We ran LDA on tetragonal InLiO [P4/mmm] (-1.6% isotropic strain within the (110) plane) and found that its softest optical mode frequency at q = 0 (negative if unstable) is 20.24 cm-1.

We ran SevenNet-l3i5 (machine-learned potential) on Ti2NbWCo8 [Pmm2] and found that its softest optical mode frequency at q = 0 (negative if unstable) is 11.08 cm-1.

We ran PET-MAD-S 1.6 (machine-learned potential) on cubic TlPbI3 [Pm-3m] (at 6 gigapascals) and found that its softest optical mode frequency at q = 0 (negative if unstable) is -44.29 cm-1.

We ran PET-OMat-S (machine-learned potential) on tetragonal Rh6GeSi [P4/mmm] and found that its softest optical mode frequency at q = 0 (negative if unstable) is 82.83 cm-1.